formula  symmetry  theory  net magnetic moment [μB/atom]
cubic RbBaP  F-43m, No. 216  r2SCAN+rVV10  0.00
trigonal Ca2Ga2As  P-3m1, No. 164  DFT (r2SCAN)  0.00
trigonal Rb3Nb3O6(BO3)2  P31m, No. 157  DFT (PBEsol)  0.00
monoclinic CuZr3Te6  C2/m, No. 12  DFT (PBEsol)  0.00
cubic Na3SbO3  I-43m, No. 217  DFT (r2SCAN)  0.00
tetragonal Y4Ag3Si  P4/mmm, No. 123  DFT (r2SCAN)  0.00
tetragonal Th2Pd  I4/mcm, No. 140  rev-vdW-DF2  0.00
SrReCdH7  Imm2  DFT (r2SCAN)  0.00
orthorhombic MgThO3  Pnma, No. 62  DFT (r2SCAN)  0.00
BaLaGaO4  I4mm  DFT (r2SCAN)  0.00
YPd2As2  I4/mmm  DFT (PBE)  0.00
triclinic CuCrF6  P-1, No. 2  hybrid DFT (HSE06)  0.38
trigonal Hg3PCl3  P-3m1, No. 164  r2SCAN+rVV10  0.00
Mg2ZnTe  Fm-3m  r2SCAN+rVV10  0.00
Sr2Mg2Hg  Immm  DFT (r2SCAN)  0.00
rhombohedral ordered Na0.5Li0.5H  R-3m, No. 166  DFT (r2SCAN)  0.00